Calculated properties

orthorhombic AgS2TaO7 (space group No. 63), -1.6% biaxial strain in the (100) plane by rev-vdW-DF2 -> hole effective mass (harmonic mean over directions) 3.194 m_e, E_strain 3.076 meV per atom, mean in-plane stress σ∥ (positive = tensile) -1.986 GPa
rhombohedral Ti2PSe2 (space group No. 166) by LDA -> average DOS within approximately ±0.2 eV of the Fermi level 0.424 states/eV per atom
tetragonal MgZnS2 (space group No. 115), +0.75% biaxial strain in the (001) plane by LDA -> E_strain 0.488 meV per atom, mean in-plane stress σ∥ (positive = tensile) 0.548 GPa
rhombohedral Ga4Te2SeS (space group No. 160) by LDA -> heat of formation -0.4 eV/atom